Calculated properties

crystal, symmetry, system, theory, remark, result
thermal MoSi₂ ALD on Si-terminated hexagonal MoSi₂(101̄1) using a MoBr₄/SiH₂I₂ pulse sequence, -, "doses: 10 Pa for 2 s then 100 Pa for 10 s, with 5 s purges", a mean-field microkinetic model on rev-vdW-DF2 (worse than guessing on published processes), "this model missed its lab check; growth from the precursor alone may be false; some by-products' volatility is assumed; saturation is unsure, as dense layers rebuild the surface; no growth of MoSi2, with solid MoBr2 favoured; that may be false, as this functional puts deposition too far uphill; not yet steady", net Mo growth per cycle at 100 °C 0.00 atoms/nm²; net Si growth per cycle at 100 °C 0.00 atoms/nm²
the reaction HCl* → Cl* + H* on Al/Ir-terminated IrAl(110) precovered with 7.8 Cl per nm², -, 1.02 nm² cell, r2SCAN+rVV10//rev-vdW-DF2, "the same calculation in rev-vdW-DF2 missed its lab check on clean surfaces' barriers; the barrier may be too high, as the path starts above the reactants' lowest state; the layer rearranges into a higher form than its reference, and a lower one may exist; the clean surface's value is doubtful", "transition-state energy relative to that on the clean surface, both referenced to the gas phase 0.82 eV"
amorphous In-Ga-Zn oxide (In:Ga:Zn = 1:2:1), -, "Ga atom (bonded to 4 O; 3.52 Å from the defect) at an O vacancy (charge +2; the missing O was bonded to 1 In and 2 Ga; nearest metals Ga at 2.1 Å, Ga at 2.3 Å, In at 3.2 Å, In at 3.4 Å and Ga at 3.5 Å)", LAK on r2SCAN geometries, such values missed their lab check; a learned potential made the glass; the structure isn't a minimum in HSE06; includes a lasting rearrangement of the glass, NQCC C_Q for Ga-71 25.7 MHz
reaction 26 HfSi(s) + Hf(N(CH3)2)3Cp(g) → 13 HfSi2(s) + 11 HfC(s) + 3 HfN(s) + 23/2 H2(g), -, -, rev-vdW-DF2, "this method missed its lab check, putting depositions too far uphill", "reaction energy without zero-point or thermal corrections -9.25 eV; Gibbs reaction energy at 200 °C, all gases at 1 bar each -17.76 eV; Gibbs reaction energy at 300 °C, all gases at 1 bar each -18.91 eV; Gibbs reaction energy at 400 °C, all gases at 1 bar each -20.13 eV"
adsorbate-free Ta(110), -, "C atom (in C4F2; bonded to 2 C, and to 3 Ta of the surface) of reacted hexafluorobutadiene (split into 4 × F (on Ta) and C4F2 (on Ta)), surface concentration Γ = 0.81 nm⁻²", RPBE ΔSCF on r2SCAN+rVV10 geometries, not checked against measurements; other products may be lower, "core-level C 1s binding-energy shift (relative to C bonded to 2 C and F in gaseous C4F6, after adding the adsorbate-free surface's work function) -5.38 eV"
gas-phase oxidative addition Rh(C2H4)Cp + SiHCl3 → RhH(SiCl3)(C2H4)Cp, -, -, ωB97X-D3(BJ), -, ΔS of reaction at 1 bar and 298 K -179.8 J/(mol K); zero-point vibrational energy contribution to the heat of reaction 8.1 kJ/mol
CoAl, Pm-3m, "in uniaxial strain normal to (100), lateral lattice held", r²SCAN, "run without spin, though a magnetic state lies lower at the highest stress; past the first instability in r2SCAN", ΔV/V0 at 66% tensile strain 66.0 %; ΔV/V0 at 69% tensile strain 69.0 %
reaction NiCp(NO)* → Ni(Cp)* + NO* on Ni-terminated δ-Ni2Si(100) (axes b < a < c) precovered with 5.7 CH3 per nm², -, 1.05 nm² of surface per periodic cell, rev-vdW-DF2, "this method missed its lab check on clean surfaces' barriers; the layer rearranges into a higher form than its reference, and a lower one may exist; DFT didn't follow the whole path; it binds differently on the clean surface", "transition-state energy relative to that on the clean surface, both referenced to the gas phase 1.68 eV"
Mg-Si co-doped wurtzite AlN with 16.7% Mg and 16.7% Si on the cation sites, -, "+2% biaxially strained (0001) film, disorder represented by a single Al₃₂Mg₈Si₈N₄₈ SQS, concerted polarization flip through the flat-layered hexagonal structure", HSE06 on r2SCAN+rVV10 geometries, not checked against measurements, activation barrier for ferroelectric switching 298.8 meV per formula unit
"breaking of the Si-O bond in a cluster model of SiO₂, SiF₃-OSiH₃, on reaction with H₃PO₄ in the aqueous phase", -, "1 additional explicit water molecule(s), etchant 1 mol/L, associative pathway", ωB97M-V/C-PCM//B3LYP-D4, this method missed its lab check; the change with temperature is unreliable, common logarithm of the transition-state theory (TST) rate per bond per second in 1 molar etchant at 80 °C 3.1; common logarithm of the transition-state theory (TST) rate per bond per second in 1 molar etchant at 160 °C 3.0
amorphous Ga-Zn-O with Ga:Zn = 2:1, -, "Ga atom (bonded to 5 O; 4.00 Å from the defect) at interstitial H (charge -1; as a hydroxyl; nearest metals Ga at 2.4 Å, Zn at 2.7 Å, Ga at 2.7 Å, Ga at 3.0 Å and Zn at 3.1 Å)", HSE06 on r2SCAN geometries, such values missed their lab check; a learned potential made the glass; metals trap two of the electrons, NQCC C_Q for Ga-71 29.8 MHz
"Ge(GeH₃)(OH)F-GeH₃ + H₂O₂ reaction in water (Ge–Ge bond oxidation, Ge cluster model)", -, "stepwise oxidative pathway, 1 M etchant, 3 added explicit waters", LC-ωPBE-D3(BJ)/SMD//B3LYP-D4, this method missed its lab check; ωB97M-V's barriers for Ge and SiGe are far above those from measured etch rates, maximum Gibbs energy rise from the reactants or any minimum to a later transition state at 25 °C 139.6 kJ/mol; common logarithm of the transition-state theory (TST) rate per bond per second in 1 molar etchant at 25 °C -11.7